Within GGA-PBE, the SiWN2 (11-20) surface [P3m1, No. 156] (5.8-Å-thick slab) is found to have a surface energy per unit area of 1.89 J m-2.
Within PET-OMat-S (machine-learned potential), the fcc Co (111) surface (8.0-Å-thick slab) is found to have a surface energy per unit area of 2.06 J m-2. Measurements on Co (Fm-3m) find a mean surface energy of 2.282 J/m² (high temperature, near melting point).
Within MACE-MPA-0 (machine-learned potential), Mg2BeB2O6 [Pnn2, No. 34] is found to have a maximum zone-centre phonon frequency ω_max of the modelled cell of 1274 cm^-1.
Within GGA-PBEsol, the neutral Al vacancy in fluorite-type PtAl2 (24-atom simulation cell) is found to have a mean outward relaxation of the nearest neighbours around the defect of 0.058 Å and a maximum host-atom displacement of 0.058 Å.
Within GGA-PBEsol, the neutral Ti vacancy (next to 6 N) in Ti5CN4 [C2/m, No. 12] (30-atom host supercell, chemical potentials taken from the elemental phases) is found to have an energy of formation of 4.00 eV.
Within GGA-PBEsol, the (001) surface of Y2Al3As2 [C2/m] (14.0 Å film) is found to have a surface energy per unit area of 0.68 J m-2.
Within GGA-PBEsol, VNbO4 [Imm2, No. 44] is found to have a unit-cell parameter a of 3.946 Å, a cell parameter along the b axis of 6.147 Å, a c of 8.672 Å, a density of 3.282 g/cm³, a mean NN distance of 1.857 Å and a shortest nearest-neighbor distance of 1.809 Å.
Within r2SCAN meta-GGA, Rb2CaH4 [I4/mmm, No. 139] is found to have a theoretical energy gap of 3.78 eV.
Within SCAN, a (010) surface slab of TiSi (t ≈ 12 Å, outermost Ti atoms replaced with Ta) is found to have a theoretical energy gap of 0.00 eV.
Within GGA-PBEsol, the In2GaSb2As (010) surface [Cm, No. 8] (9.0-Å-thick slab) is found to have an IP of 4.64 eV.
Within GGA-PBEsol, the NiAl2 (100) surface [C2/m, No. 12] (6.3-Å-thick slab) is found to have a WF of 4.51 eV.
the cubic K3Sb (110) surface (14.5-Å-thick slab) was studied in DFT-LDA, where its electron affinity χ equals 2.62 eV. Experiment gives K3Sb (cubic, Fm-3m) an electron affinity of 0.9 eV (p-type photocathode).
GdYIn2O6 [Cm] was studied in SevenNet-0 (machine-learned potential), where its ΔHf equals -2.49 eV atom⁻¹.
Within PBE+D3(BJ), an I substitutional on Se (next to 1 Pt and 2 Sn) in Sn3PtS6Se2 [P1, No. 1] (site fraction 1/4) is found to have a unit-cell parameter a of 3.703 Å, a cell parameter along the b axis of 6.394 Å, a c of 12.04 Å, a ⟨dNN⟩ (dopant site, 3-fold coordination) of 2.949 Å and a volumetric strain based on volume per atom of 3.152 %.
Within HSE06 hybrid DFT, SrCaZrRuO6 [I-4, No. 82] is found to have a net magnetization of 0.20 Bohr magnetons per atom.
Within MS2, the wurtzite AlP (10-10) surface (6.7-Å-thick slab) (remark: doubtful: it includes the strain energy of another functional's geometry) is found to have a surface energy per unit area of 0.91 J m-2.
Within r2SCAN+rVV10, Cr substituting for Sn in TiSnSe4 [P3m1] (1 in 4) (remark: doubtful: it includes the strain energy of another functional's geometry) is found to have a substitutional energy of -0.66 eV.
Within GGA-PBEsol, ordered Zr0.5Hf0.5O2 [P-4m2, No. 115] is found to have a unit-cell parameter a of 3.576 Å and a c of 5.172 Å.
Within GGA-PBEsol, the BaPtSi (001) surface [P213, No. 198] (9.9-Å-thick slab) is found to have a theoretical energy gap of 0.00 eV.
Within DFT-LDA, a (100) film of Mn2Fe3 (about 10 Å thick ({211} on the underlying cubic axes)) is found to have a D(E) averaged from about 0.2 eV below to about 0.2 eV above EF of 1.636 states/eV per atom.
Within PET-OMAD-S (machine-learned potential), L12 Ag3Au is found to have a shear modulus (VRH average) of 41.59 GPa, a VRH-averaged elastic modulus E of 112.1 GPa and an enthalpy of mixing ΔH_mix with respect to pure Fm-3m gold and Fm-3m silver of -40.57 meV/atom.
The (101) surface of L10 NiFe [P4/mmm] (8.1 Å film) was studied in RPBE, where its D(E) averaged from about 0.2 eV below to about 0.2 eV above EF equals 0.835 states/eV per atom, its DOS spin polarization near EF equals -63.46 % and its largest local spin magnetic moment μ_spin equals 2.804 μ_B.
Within PET-OMat-S (machine-learned potential), a free-standing 2D crystal of CdTiBr5Cl (remark: doubtful: the cell and its end members may not have kept one structure) is found to have an E_mix (reference: CdTiCl6 and CdTiBr6 sheets of the same type) of -1.800 meV/atom.
Within GGA-PBEsol, the neutral Zn vacancy in CdHgZnSe3 [Imm2, No. 44] (30-atom host supercell, chemical potentials taken from the elemental phases) is found to have an energy of formation of 2.95 eV.